Computed values

Ca2Pt2CoNiP4 in C222, #21
functional: r2SCAN meta-GGA
mean density of states in a window of roughly ±0.2 eV centred on E_F: 0.398 states/eV per atom
degree of spin polarisation around E_F: -13.90 %
largest local magnetic moment (spin contribution): 1.481 μB

AuCdAs in P3m1, #156
functional: HSE06 hybrid DFT
remark: doubtful: it relaxed to a cell whose proportions differ from the given one's by over 8%
mean density of states in a window of roughly ±0.2 eV centred on E_F: 0.314 states/eV per atom
average v_F: 8.503 10⁵ m/s
C11: 59.98 GPa
C12: 101.7 GPa
C13: 48.55 GPa
C33: 62.71 GPa

Cu2SnSb in R-3m, #166, on the lattice of Au2SnSb
functional: BEEF-vdW
mean density of states in a window of roughly ±0.2 eV centred on E_F: 0.543 states/eV per atom
average v_F: 7.810 10⁵ m/s

CaAgZnSi2 in I-4m2, #119, +3% biaxial strain in the (001) plane
functional: MS2
mean density of states in a window of roughly ±0.2 eV centred on E_F: 0.221 states/eV per atom